DFT results

## third transition state in the aqueous cleavage of the Si-O bond of SiF3-OSiH3 (a cluster model of SiO2) by water (helped by acetic acid), 3 further explicit waters, etchant at 1 mol/L, associative path; at this point: 2 H transfers
B3LYP-D4/C-PCM results
Si–O(leaving group) distance: 1.830 Å
imaginary-mode frequency ν_i (magnitude): 726 cm^-1